DFT results

At the r²SCAN+rVV10 level, a free-standing (110) film of 4 cation layers cut from tetragonal (P42/nmc) Hf0.5Zr0.5O2 (indexed on a 3.6 × 3.6 × 5.2 Å cell, Hf and Zr in alternate planes, with 2 H2O taken up on each face per 26 Å² cell) (remark: not checked against measurements) shows a mean cation–OH bond distance for 2-fold coordinated OH at the surface of 2.22 angstrom and a mean net Bader charge of OH bridging 2 cations at the surface of -0.68 e. According to r²SCAN+rVV10, an unsupported (111) nanosheet comprising 3 cationic layers of orthorhombic Pca21-HfO2 (polar axis along c, 4 H2O adsorbed on each surface and 1 H⁺ transferred from the positive to the negative surface per 45 Å² cell) (remark: not checked against measurements) has a mean metal–OH distance for OH bonded to 2 metal atoms at the positive polar face of 2.18 angstrom, an average Bader charge of OH coordinated to 2 cations on the positively polarized surface of -0.69 e, an avg. H2O–cation bond length (H2O bound to 1 cation, positive polar face) of 2.28 angstrom and an average Bader charge qB of H2O attached to 1 cation on the positively polarised face of -0.01 e. According to r²SCAN+rVV10, an unsupported (111) nanosheet comprising 5 cationic layers of orthorhombic Pca21-ZrO2 (polarization axis c, -1.5% applied biaxial strain, 1 OH⁻ bound to the positively poled surface and as many H⁺ to the negatively poled one per 44 Å² cell) (remark: not checked against measurements) has a mean metal–OH distance for OH bonded to 2 metal atoms at the positive polar face of 2.25 angstrom and an average Bader charge of OH coordinated to 2 cations on the positively polarized surface of -0.69 e.